Calculated properties

Crystal; Space group; System; Method; Remark; Result
vacancy-compensated Na-substituted B1-Zn0.67Mg0.33O (dopant cation fraction 8.33%, 4.17% of O sites empty); -; stress-free, one quasi-random Zn28Mg16Na4O46 cell; LDA; the same calculation in r2SCAN+rVV10 missed its lab check; energy referenced to the wurtzite polymorph -18.0 meV per formula unit
ruthenium; P6_3/mmc; Cu-F pair (Cu on Ru's site and F off-centre on a vacant Ru site), 96-site supercell; RPBE on rescaled r2SCAN geometries; "not checked against measurements; may include binding to the vacancy beside F; only an order of magnitude, with no vibrational entropy"; "common logarithm of the equilibrium pair formation constant at 100 °C (pairs over the product of unbound solutes, each normalised per host atom, at infinite dilution) 7.2; common logarithm of the equilibrium pair formation constant at 400 °C (pairs over the product of unbound solutes, each normalised per host atom, at infinite dilution) 4.2"
Mn substituting for W at the coincidence interface of tetragonal WSi2(110) with Si-terminated 3C-SiC(111); -; one solute atom per 0.71 nm², matched at 4:9 surface cells, rotated by 0.2°, SiC strained by -1.7% and -2.5%; GGA-PBEsol; "not checked against measurements; an idealized interface, with no sites tried inside the SiC"; minimum segregation energy over all sites, relative to a substitutional site in bulk WSi2 (negative if bound) -1.22 eV
gallium nitride; -; complex formed by beryllium incorporated on the gallium sublattice and sulfur incorporated on the nitrogen sublattice, charge 0; r²SCAN; -; "average Bader charge of 3 N atoms 2.2 Å from the defect center -1.75 e; average Bader charge of 2 Ga atoms 2.8 Å from the defect center 1.54 e; Bader charge on a single Ga atom at 2.9 Å from the defect centre 1.55 e; average Bader charge of 4 Ga atoms 3.2 Å from the defect center 1.61 e; average Bader charge of 2 Ga atoms 3.6 Å from the defect center 1.61 e; average Bader charge of 2 Ga atoms 3.8 Å from the defect center 1.61 e"
the reaction CHCHCCH* → CHCCHC* + H* on Ir(100); -; -; rev-vdW-DF2; this method missed its lab check; E_TS − E_IS, with the adsorbed reactant as initial state 0.84 eV
the reaction H2O2* → 2 OH* on Rh(111) precovered with 6.0 Cl per nm²; -; 1.01 nm² cell; optB88-vdW//rev-vdW-DF2; "not checked against measurements; an adsorbed state may be short-lived"; energy change of the surface reaction, each species adsorbed on its own -2.18 eV
low-cristobalite SiO2 (101) facet terminated by single silanols at 4.9/nm²; -; "C atom (in C6H17HfN2; bonded to 3 H and N; 3.9 Å above the adsorbate-free surface's top heavy atom) of the adsorbed product of the step O-Hf(NEtMe)3* + H2 → O-HfH(NEtMe)2* + HNEtMe (earlier: Hf(NEtMe)4 binds at O-H and loses NEtMe as HNEtMe), coverage 0.61 per nm²"; r2SCAN ΔSCF on r2SCAN+rVV10 geometries; "not checked against measurements; the product may have lower forms"; "core-level C 1s binding-energy shift relative to C bonded to 3 H and N in gaseous Hf(NEtMe)4, a mean over 4 such atoms -0.10 eV; initial-state component of the C 1s core-level shift (CLS) with respect to C bonded to 3 H and N in the free Hf(NEtMe)4 molecule, averaged over the 4 such atoms 0.25 eV; ΔE_FS for C 1s relative to C bonded to 3 H and N in gaseous Hf(NEtMe)4, mean of 4 such atoms -0.35 eV"
a-Ga-Zn-O (cation ratio Ga:Zn = 5:1); -; "O atom (bonded to 3 Ga and 1 Zn; 3.13 Å from the defect) at interstitial H (charge -1; as a hydroxyl; nearest metals Ga at 2.4 Å, Ga at 2.5 Å, Ga at 2.6 Å, Ga at 2.6 Å and Ga at 2.9 Å)"; LAK on r2SCAN geometries; "such values missed their lab check; a learned potential made the glass; metals trap two of the electrons; includes a lasting rearrangement of the glass"; nuclear quadrupole coupling constant C_Q of ¹⁷O 2.14 MHz
amorphous In-Ga-Zn oxide (In:Ga:Zn = 2:1:3); -; "H atom (neighbours In at 1.77 Å (which has 4 O); nearest O at 2.39 and 2.48 Å) at interstitial H (charge -1; as H on metal; nearest metals In at 1.8 Å, Zn at 2.4 Å, Zn at 2.5 Å, In at 2.8 Å and Zn at 3.0 Å)"; r²SCAN; "such values missed their lab check, which had only other elements; a learned potential made the glass; usually not the lowest form at this charge"; "²H C_Q 0.050 MHz; η (EFG) 0.04"
solid LaCl3; P63/m; etch reaction LaCl3(s) + 3 NH3(g) → La(NH2)3(g) + 3 HCl(g); HSE06-D3(BJ)//r2SCAN+rVV10; only r2SCAN+rVV10 has a lab check's verdict; net reaction energy per atom removed 8.22 eV
surface step MoI* + H* → Mo* + HI* over Si-terminated Mo5Si3(110); -; -; harmonic transition-state theory on rev-vdW-DF2; "this method missed its lab check on barriers; the path's real top is probably higher; only an estimate, as no saddle converged"; "base-10 logarithm of the per-site forward rate constant in s⁻¹ at 200 °C and unit coverages -16.0; base-10 logarithm of the per-site forward rate constant in s⁻¹ at 300 °C and unit coverages -10.9; base-10 logarithm of the per-site forward rate constant in s⁻¹ at 400 °C and unit coverages -7.2; log10 of the reverse rate coefficient in s⁻¹ per surface site at 300 °C, for unit coverages of the reacting species 11.3"
hydroxylated hexagonal La2O3(0001), with 10.0 OH per nm²; -; "band of the O-H stretch of weakly hydrogen-bonded OH bonded to three La (the lower in wavenumber of 2 such; one mode per cell) at the reacting site after the step O-H* + HfCl4 → O-HfCl3* + HCl, 1.2 nm² cell"; r2SCAN+rVV10; "such values missed their lab check in r2SCAN+rVV10; one of several forms of this termination; the product may have lower forms"; "harm. freq. 3677 cm^-1; ω_harm (D in place of H) 2676 cm^-1"